Simulation summary

We ran PBEsol on an isolated sheet of TiSnSe4 (both in-plane lattice constants changed by +0.75%) and found that its mean distance to the closest neighbouring atom is 2.587 Å, its height difference Δz between the highest and lowest atoms is 3.118 Å, its min. Se–1NN distance is 2.565 Å and its d_max from Se to its first coordination shell is 2.746 Å.
We ran PBE on Pb2FeTaO6 (Pmm2) (+2% biaxial strain in the (010) plane, other dimensions held) (remark: not the ground state) and found that its mean distance to the closest neighbouring atom is 2.043 Å, its min. Pb–1NN distance is 2.437 Å and its d_max from Pb to its first coordination shell is 2.804 Å.
We ran PBEsol on NaPAsI (No. 25) (fixed AgPAsI cell) and found that its mean distance to the closest neighbouring atom is 2.511 Å and its average Na-site bond length (8 nearest neighbors) is 3.022 Å.
We ran PBE on NaBiNb2O6 (No. 99) (fixed NaBiZr2O6 cell) and found that its mean distance to the closest neighbouring atom is 2.061 Å and its average Nb-site bond length (6 nearest neighbors) is 2.118 Å.
We ran PBE on InBP2 (No. 160) (-3.6% (0001) biaxial strain, out-of-plane dimension fixed) and found that its mean distance to the closest neighbouring atom is 2.102 Å, its min. P–1NN distance is 1.926 Å and its d_max from P to its first coordination shell is 2.130 Å.
When a sheet of In2Sb2SeS2Te3 is calculated with PBE, the mean distance to the closest neighbouring atom is 2.777 Å, the height difference Δz between the highest and lowest atoms is 7.321 Å, the unit cell dimension a is 4.082 Å, the b is 7.138 Å and the average In-site bond length (6 nearest neighbors) is 2.915 Å.
We ran LDA on TaWMoP3 (P3m1) (+4.5% uniaxial strain along [0001], other dimensions held) and found that its mean distance to the closest neighbouring atom is 2.489 Å, its min. W–1NN distance is 2.473 Å and its d_max from W to its first coordination shell is 2.484 Å.
We ran PBEsol on PbCdS2 (R-3m) (on the lattice of PbZnS2) and found that its mean distance to the closest neighbouring atom is 2.684 Å and its average Cd-site bond length (6 nearest neighbors) is 2.634 Å.
When Fe4Co3Pt (No. 123) (fixed Fe4Co3Ni cell) is calculated with PBEsol, the mean distance to the closest neighbouring atom is 2.406 Å and the average Pt-site bond length (8 nearest neighbors) is 2.576 Å.
We ran PBEsol on Fe2Co3Ni3 (No. 47) (+4.5% (001) biaxial strain, out-of-plane dimension fixed) and found that its mean distance to the closest neighbouring atom is 2.503 Å, its min. Fe–1NN distance is 2.500 Å and its d_max from Fe to its first coordination shell is 2.581 Å.
We ran PBEsol on PbSiC2 (No. 156) (fixed SnSiC2 cell) and found that its mean distance to the closest neighbouring atom is 1.932 Å and its average Pb-site bond length (4 nearest neighbors) is 2.153 Å.
We ran PBEsol on Zn2Sb (No. 129) (fixed Cu2Sb cell) and found that its mean distance to the closest neighbouring atom is 2.487 Å and its average distance from the Zn site to its first coordination shell is 2.683 Å.
When BaSr2Ti3O9 (No. 164) (+2% (0001) biaxial strain, out-of-plane dimension fixed) is calculated with PBE, the mean distance to the closest neighbouring atom is 2.171 Å, the min. O–1NN distance is 2.010 Å and the d_max from O to its first coordination shell is 2.018 Å.
When Ti3NbB4 (Pm) (-3.6% biaxial strain in the (010) plane, other dimensions held) is calculated with PBE, the mean distance to the closest neighbouring atom is 2.064 Å, the min. Nb–1NN distance is 2.328 Å and the d_max from Nb to its first coordination shell is 2.454 Å.
When TaNb5N6 (No. 8) (+3% (001) biaxial strain, out-of-plane dimension fixed) is calculated with PBE, the mean distance to the closest neighbouring atom is 2.225 Å, the min. Ta–1NN distance is 2.203 Å and the d_max from Ta to its first coordination shell is 2.268 Å.
When Ga5AlN6 (No. 8) (+2.4% (010) biaxial strain, out-of-plane dimension fixed) is calculated with PBEsol, the mean distance to the closest neighbouring atom is 1.955 Å, the min. Al–1NN distance is 1.926 Å and the d_max from Al to its first coordination shell is 1.934 Å.